Calculated properties

An O atom (bonded to 3 In and 1 Ga; to 2 In and 1 Ga without the defect; 3.31 Å from the defect) at an O vacancy holding one H (charge +1; as H on metal; the missing O was bonded to 1 In and 2 Ga; nearest metals Ga at 1.5 Å, Ga at 2.0 Å, In at 2.5 Å, In at 3.2 Å and Ga at 3.6 Å) in amorphous InGaZnO4 cooled from the melt at 3 K/ps was studied in HSE06 on r²SCAN geometries (remark: such values missed their lab check; a learned potential made the glass; includes a lasting rearrangement of the glass), where its NQCC C_Q for ¹⁷O equals -4.01 MHz. Within DFT-r2SCAN, an O atom (bonded to 3 Ga; to 3 Ga and 1 Zn without the defect; 2.71 Å from the defect) at an O vacancy holding one H (charge -1; as H on metal; the missing O was bonded to 3 Ga and 1 Zn; nearest metals Ga at 2.0 Å, Ga at 2.2 Å, Ga at 2.4 Å, Zn at 2.4 Å and Ga at 3.0 Å) in amorphous In-Ga-Zn oxide (In:Ga:Zn = 1:3:2) (remark: such values missed their lab check; a learned potential made the glass; it may ionize in a larger cell; metals trap two of the electrons, and in HSE06 such forms are almost never as stable as charge +1; includes a lasting rearrangement of the glass; the sign means little, as η is near 1) is found to have a NQCC C_Q for ¹⁷O of -3.52 MHz and an electric-field-gradient (EFG) asymmetry η of 0.98. An O atom (bonded to 1 In, 1 Ga and 1 Zn; 3.48 Å from the defect) at an O vacancy (charge +2; the missing O was bonded to 2 In and 2 Zn; nearest metals In at 2.0 Å, Zn at 2.4 Å, In at 2.5 Å, Zn at 3.2 Å and Zn at 3.3 Å) in amorphous In-Ga-Zn oxide (In:Ga:Zn = 1:1:2) was studied in HSE06 on r²SCAN geometries (remark: such values missed their lab check; a learned potential made the glass; includes a lasting rearrangement of the glass), where its NQCC C_Q for ¹⁷O equals 4.80 MHz. An O atom (bonded to 2 In and 2 Ga; 3.35 Å from the defect) at interstitial H (charge -1; as a hydroxyl; nearest metals Ga at 2.5 Å, Ga at 2.5 Å, Ga at 2.7 Å, Ga at 3.0 Å and Ga at 3.1 Å) in amorphous In-Ga oxide (In:Ga = 1:5) was studied in LAK on r²SCAN geometries (remark: such values missed their lab check; a learned potential made the glass; metals trap two of the electrons, and in HSE06 such forms are almost never as stable as charge +1; includes a lasting rearrangement of the glass), where its NQCC C_Q for ¹⁷O equals 2.16 MHz. Within r²SCAN with semicore states, an O atom (bonded to 2 In and 1 Ga at 1.84 to 2.20 Å) (the lower in coupling of 2 such) in amorphous InGaO_x (In/Ga = 1/1) (pristine structure from quench run 2) (remark: such values missed their lab check; a learned potential made the glass) is found to have a NQCC C_Q for ¹⁷O of 4.82 MHz. An O atom (bonded to 2 Ga and 2 Zn at 1.90 to 2.09 Å) in amorphous GaZnO_x (Ga/Zn = 2/1) (pristine structure from quench run 1) was studied in DFT-r2SCAN (remark: such values missed their lab check; a learned potential made the glass), where its NQCC C_Q for ¹⁷O equals 3.02 MHz and its electric-field-gradient (EFG) asymmetry η equals 0.75. Within HSE06 on r²SCAN geometries, an O atom (bonded to 1 In, 1 Ga and 1 Zn; 3.30 Å from the defect) at an O vacancy (charge 0; the missing O was bonded to 2 In and 2 Zn; nearest metals In at 1.8 Å, Zn at 2.0 Å, Zn at 2.1 Å, In at 2.4 Å and Zn at 3.2 Å) in amorphous 3:1:1 indium-gallium-zinc oxide (remark: such values missed their lab check; a learned potential made the glass) is found to have a NQCC C_Q for ¹⁷O of -3.46 MHz. An O atom (bonded to 2 Ga and 1 Zn; 2.74 Å from the defect) at an O vacancy (charge 0; the missing O was bonded to 2 Ga and 2 Zn; nearest metals Zn at 1.7 Å, Ga at 1.8 Å, Ga at 1.8 Å, Zn at 2.6 Å and Zn at 3.1 Å) in amorphous GaZnO_x (Ga/Zn = 1/1) was studied in DFT-r2SCAN (remark: such values missed their lab check; a learned potential made the glass; the sign means little, as η is near 1), where its NQCC C_Q for ¹⁷O equals -4.31 MHz and its electric-field-gradient (EFG) asymmetry η equals 0.94. An O atom (bonded to 4 In; 3.75 Å from the defect) at an O vacancy (charge 0; the missing O was bonded to 2 In and 1 Zn; nearest metals Zn at 1.7 Å, In at 1.9 Å, In at 2.1 Å, In at 3.3 Å and Zn at 3.5 Å) in amorphous 2:1:3 indium-gallium-zinc oxide was studied in HSE06 on r²SCAN geometries (remark: such values missed their lab check; a learned potential made the glass; it may ionize in a larger cell), where its NQCC C_Q for ¹⁷O equals -1.87 MHz. An O atom (bonded to 3 In and 1 Zn; 3.59 Å from the defect) at interstitial H (charge +1; as a hydroxyl; nearest metals Zn at 2.4 Å, Zn at 2.4 Å, Zn at 2.5 Å, Zn at 2.7 Å and Zn at 2.8 Å) in amorphous 1:1:4 indium-gallium-zinc oxide was studied in HSE06 on r²SCAN geometries (remark: such values missed their lab check; a learned potential made the glass; the sign means little, as η is near 1), where its NQCC C_Q for ¹⁷O equals 1.30 MHz. An O atom (bonded to 4 In; 3.39 Å from the defect) (the higher in coupling of 2 such) at an O vacancy (charge 0; the missing O was bonded to 3 In; nearest metals In at 1.7 Å, In at 2.1 Å, In at 2.1 Å, In at 3.1 Å and In at 3.6 Å) in amorphous 10:1:1 indium-gallium-zinc oxide was studied in DFT-r2SCAN (remark: such values missed their lab check; a learned potential made the glass; the sign means little, as η is near 1), where its NQCC C_Q for ¹⁷O equals -1.77 MHz and its electric-field-gradient (EFG) asymmetry η equals 0.98. Within DFT-r2SCAN, an O atom (neighbours In at 2.16 Å (which has 5 O), In at 2.20 Å (5 O), In at 2.22 Å (5 O), In at 2.28 Å (6 O); 2.6 Å from the defect) at an O vacancy (charge +2; the missing O was bonded to 3 In; nearest metals In at 2.2 Å, In at 2.6 Å, In at 2.7 Å, In at 3.4 Å and In at 3.7 Å) in amorphous In2O3 (remark: such values missed their lab check; a learned potential made the glass; includes a lasting rearrangement of the glass; the sign means little, as η is near 1) is found to have a NQCC C_Q for ¹⁷O of 2.52 MHz and an electric-field-gradient (EFG) asymmetry η of 0.94. An O atom (bonded to 3 In and 1 Zn at 2.10 to 2.38 Å) in amorphous In-Ga-Zn oxide (In:Ga:Zn = 3:1:2) (defect-free, quenched sample 4) was studied in LAK on r²SCAN geometries (remark: such values missed their lab check; a learned potential made the glass), where its NQCC C_Q for ¹⁷O equals 3.13 MHz. An O atom (bonded to 1 Ga and 3 Zn; 3.25 Å from the defect) at an O vacancy (charge +2; the missing O was bonded to 4 Zn; nearest metals Zn at 2.1 Å, Zn at 2.4 Å, Zn at 2.5 Å, Zn at 2.9 Å and Ga at 3.0 Å) in amorphous GaZnO_x (Ga/Zn = 1/2) was studied in HSE06 on r²SCAN geometries (remark: such values missed their lab check; a learned potential made the glass; includes a lasting rearrangement of the glass), where its NQCC C_Q for ¹⁷O equals 3.09 MHz. An O atom (bonded to 1 In, 1 Ga and 2 Zn at 1.90 to 2.14 Å) in amorphous 4:2:3 indium-gallium-zinc oxide (pristine structure from quench run 3) was studied in r²SCAN with semicore states (remark: such values missed their lab check; a learned potential made the glass), where its NQCC C_Q for ¹⁷O equals 1.45 MHz. Within HSE06 on r²SCAN geometries, an O atom (bonded to 3 In and 1 Zn; 3.87 Å from the defect) at interstitial H (charge -1; as a hydroxyl; nearest metals In at 2.6 Å, In at 2.6 Å, Zn at 2.7 Å, In at 2.7 Å and Zn at 2.7 Å) in amorphous InZnO_x (In/Zn = 1/1) (remark: such values missed their lab check; a learned potential made the glass; the structure isn't a minimum in HSE06; it may ionize in a larger cell; metals trap two of the electrons, and in HSE06 such forms are almost never as stable as charge +1; includes a lasting rearrangement of the glass) is found to have a NQCC C_Q for ¹⁷O of 1.58 MHz. An O atom (bonded to 1 Ga and 3 Zn; 3.74 Å from the defect) at interstitial H (charge -1; as a hydroxyl; nearest metals Zn at 2.4 Å, Zn at 2.5 Å, Zn at 2.6 Å, Ga at 2.6 Å and Zn at 3.0 Å) in amorphous 1:3:6 indium-gallium-zinc oxide was studied in HSE06 on r²SCAN geometries (remark: such values missed their lab check; a learned potential made the glass; metals trap two of the electrons, and in HSE06 such forms are almost never as stable as charge +1; includes a lasting rearrangement of the glass), where its NQCC C_Q for ¹⁷O equals 3.88 MHz. An O atom (bonded to 1 In and 2 Ga; 2.58 Å from the defect) at interstitial H (charge -1; as H on metal; nearest metals In at 1.9 Å, In at 2.0 Å, Ga at 2.6 Å, Ga at 3.1 Å and In at 3.1 Å) in amorphous In-Ga-Zn oxide (In:Ga:Zn = 2:2:1) was studied in LAK on r²SCAN geometries (remark: such values missed their lab check; a learned potential made the glass; usually not the lowest form at this charge), where its NQCC C_Q for ¹⁷O equals 5.46 MHz. An O atom (bonded to 1 In and 2 Ga; 2.42 Å from the defect) at interstitial H (charge +1; as a hydroxyl; nearest metals In at 2.5 Å, In at 2.7 Å, Ga at 3.0 Å, In at 3.2 Å and In at 3.3 Å) in amorphous In-Ga-Zn oxide (In:Ga:Zn = 1:4:1) was studied in LAK on r²SCAN geometries (remark: such values missed their lab check; a learned potential made the glass), where its NQCC C_Q for ¹⁷O equals 3.99 MHz. An O atom (bonded to 3 Zn; to 4 Zn without the defect; 1.54 Å from the defect) at interstitial H (charge +1; as a hydroxyl; nearest metals Zn at 2.4 Å, Zn at 2.4 Å, Zn at 2.4 Å, Zn at 2.5 Å and Zn at 2.5 Å) in amorphous InZnO_x (In/Zn = 1/5) was studied in LAK on r²SCAN geometries (remark: such values missed their lab check; a learned potential made the glass), where its NQCC C_Q for ¹⁷O equals -2.36 MHz. Within DFT-r2SCAN, an O atom (bonded to 2 Ga; to 1 In and 2 Ga without the defect; 1.58 Å from the defect) at interstitial H (charge +1; as a hydroxyl; nearest metals Ga at 2.3 Å, In at 2.5 Å, Ga at 2.7 Å, Ga at 2.8 Å and In at 3.1 Å) in amorphous InGaO_x (In/Ga = 1/2) (remark: such values missed their lab check; a learned potential made the glass) is found to have a NQCC C_Q for ¹⁷O of -5.50 MHz and an electric-field-gradient (EFG) asymmetry η of 0.59. Within LAK on r²SCAN geometries, an O atom (of a hydroxyl; neighbours Ga at 1.91 Å (which has 4 O), In at 2.24 Å (6 O); H at 0.969 Å; 0.97 Å from the defect) at interstitial H (charge -1; as a hydroxyl; nearest metals Ga at 2.4 Å, In at 2.6 Å, In at 2.7 Å, In at 2.8 Å and In at 3.2 Å) in amorphous In-Ga-Zn oxide (In:Ga:Zn = 4:1:1) (remark: such values missed their lab check; a learned potential made the glass; metals trap two of the electrons, and in HSE06 such forms are almost never as stable as charge +1; includes a lasting rearrangement of the glass; the sign means little, as η is near 1) is found to have a NQCC C_Q for ¹⁷O of -7.08 MHz and an electric-field-gradient (EFG) asymmetry η of 0.85. An O atom (bonded to 1 Ga and 3 Zn; 2.80 Å from the defect) at an O vacancy holding one H (charge -1; as H on metal; the missing O was bonded to 1 Ga and 3 Zn; nearest metals Zn at 1.4 Å, Zn at 1.9 Å, Zn at 2.0 Å, Ga at 2.3 Å and Zn at 3.3 Å) in amorphous GaZnO_x (Ga/Zn = 1/5) was studied in HSE06 on r²SCAN geometries (remark: such values missed their lab check; a learned potential made the glass; it may ionize in a larger cell; metals trap two of the electrons, and in HSE06 such forms are almost never as stable as charge +1), where its NQCC C_Q for ¹⁷O equals 2.58 MHz. Within DFT-r2SCAN, an O atom (bonded to 1 In, 1 Ga and 2 Zn; 2.84 Å from the defect) at an O vacancy (charge +2; the missing O was bonded to 1 In and 2 Ga; nearest metals In at 2.2 Å, Ga at 2.2 Å, Ga at 2.3 Å, In at 3.4 Å and Zn at 3.4 Å) in amorphous 2:3:1 indium-gallium-zinc oxide (remark: such values missed their lab check; a learned potential made the glass) is found to have a NQCC C_Q for ¹⁷O of -1.81 MHz and an electric-field-gradient (EFG) asymmetry η of 0.68. An O atom (bonded to 4 In at 2.09 to 2.31 Å) in amorphous InZnO_x (In/Zn = 2/1) (pristine structure from quench run 1) was studied in LAK on r²SCAN geometries (remark: such values missed their lab check; a learned potential made the glass; the sign means little, as η is near 1), where its NQCC C_Q for ¹⁷O equals 2.77 MHz. Within LAK on r²SCAN geometries, an O atom (bonded to 2 In and 2 Ga; 2.53 Å from the defect) at interstitial H (charge -1; as H on metal; nearest metals Zn at 1.6 Å, Ga at 1.8 Å, In at 3.1 Å, Ga at 3.2 Å and Ga at 3.2 Å) in amorphous 1:2:1 indium-gallium-zinc oxide (remark: such values missed their lab check; a learned potential made the glass; usually not the lowest form at this charge) is found to have a NQCC C_Q for ¹⁷O of 3.61 MHz. An O atom (neighbours In at 2.05 Å (which has 4 O), In at 2.06 Å (6 O), In at 2.07 Å (6 O); 2.53 Å from the defect) at interstitial H (charge -1; as H on metal; nearest metals Zn at 1.6 Å, In at 1.9 Å, In at 2.9 Å, Zn at 3.1 Å and In at 3.5 Å) in amorphous InZnO_x (In/Zn = 5/1) was studied in HSE06 on r²SCAN geometries (remark: such values missed their lab check; a learned potential made the glass; usually not the lowest form at this charge), where its NQCC C_Q for ¹⁷O equals 5.93 MHz and its electric-field-gradient (EFG) asymmetry η equals 0.07. Within HSE06 on r²SCAN geometries, an O atom (bonded to 3 Ga; 2.33 Å from the defect) at an O vacancy holding two H (charge 0; as two H on metals; the missing O was bonded to 4 Ga; nearest metals Ga at 1.8 Å, Ga at 2.1 Å, Ga at 2.2 Å, Ga at 2.3 Å and Ga at 3.2 Å) in amorphous Ga2O3 (remark: such values missed their lab check; a learned potential made the glass) is found to have a NQCC C_Q for ¹⁷O of 4.47 MHz. An O atom (bonded to 2 In and 2 Zn; 3.43 Å from the defect) at interstitial H (charge +1; as a hydroxyl; nearest metals Zn at 2.5 Å, In at 2.6 Å, Zn at 2.6 Å, Zn at 2.6 Å and Zn at 2.6 Å) in amorphous In-Zn oxide (In:Zn = 1:3) was studied in LAK on r²SCAN geometries (remark: such values missed their lab check; a learned potential made the glass), where its NQCC C_Q for ¹⁷O equals 2.42 MHz. Within LAK on r²SCAN geometries, an O atom (bonded to 2 In, 1 Ga and 1 Zn; 2.97 Å from the defect) at an O vacancy holding one H (charge -1; as H on metal; the missing O was bonded to 3 In and 1 Zn; nearest metals Ga at 1.6 Å, In at 1.7 Å, In at 2.4 Å, Zn at 3.0 Å and In at 3.6 Å) in amorphous 2:1:1 indium-gallium-zinc oxide (remark: such values missed their lab check; a learned potential made the glass; metals trap two of the electrons, and in HSE06 such forms are almost never as stable as charge +1; the sign means little, as η is near 1) is found to have a NQCC C_Q for ¹⁷O of 1.68 MHz. An O atom (bonded to 3 Ga at 1.84 to 1.96 Å) (the higher in coupling of 2 such) in amorphous GaZnO_x (Ga/Zn = 5/1) (pristine structure from quench run 2) was studied in DFT-r2SCAN (remark: such values missed their lab check; a learned potential made the glass), where its NQCC C_Q for ¹⁷O equals 5.21 MHz and its electric-field-gradient (EFG) asymmetry η equals 0.25. An O atom (bonded to 3 In and 1 Ga; 1.64 Å from the defect) at an O vacancy (charge +2; the missing O was bonded to 4 In and 1 Ga; nearest metals Ga at 2.2 Å, In at 2.2 Å, In at 2.4 Å, In at 2.5 Å and In at 2.6 Å) in amorphous In-Ga oxide (In:Ga = 3:1) was studied in DFT-r2SCAN (remark: such values missed their lab check; a learned potential made the glass; includes a lasting rearrangement of the glass), where its NQCC C_Q for ¹⁷O equals 2.36 MHz and its electric-field-gradient (EFG) asymmetry η equals 0.86.